## cobalt phosphosulphide (space group No. 29)
WC results
electron effective mass: 2.46 m_e

## CoNi5 (space group No. 189), biaxially strained by +1% in the (0001) plane
TM results
magnetic moment: 0.9 μB/atom

## Mg2CdBr6 (space group No. 12)
PBEsol+D3(BJ) results
remark: doubtful: it includes the strain energy of another functional's geometry
formation energy: -1.5 eV/atom

## Ga2TeSe (space group P3m1)
PET-OMat-S+D3(BJ) (machine-learned potential) results
bulk modulus: 28 GPa

## Mn5Ga2Sn (space group I-4m2)
HSE06 hybrid DFT results
remark: not the ground state
volume: 18 Å³/atom

## ordered Mg0.5Hg0.5Te (space group No. 43)
HSE06 hybrid DFT results
lattice constant a: 9.189 Å
lattice constant b: 9.189 Å
lattice constant c: 13.08 Å
density: 5.776 g/cm³
mean distance to the nearest neighbour: 2.807 Å

## MnAu6Ag2 (space group C2/m), -1.2% biaxial strain in the (100) plane
MGGAC results
calculated band gap: 0.0 eV

## Pt5Ag3 (space group No. 38)
PET-OMat-S (machine-learned potential) results
bulk modulus: 172 GPa

## GaB3N2P2, freestanding sheet
GFN1-xTB (tight binding) results
mean in-plane Young's modulus of the sheet: 130.6 N/m

## NiFeSb2O8 (space group No. 65)
r2SCAN-L results
density of states within about 0.4 eV of the Fermi level: 0.226 states/eV per atom
spin polarisation near the Fermi level: -5.52 %
largest spin moment on one atom: 1.686 μB

## MgVF6 (space group C2/m)
r2SCAN+D3(BJ) results
magnetic moment: 0.1 μB/atom

## MgZrZn (space group No. 129)
HSE06 hybrid DFT results
remark: without LO-TO splitting
highest zone-center phonon: 232 cm-1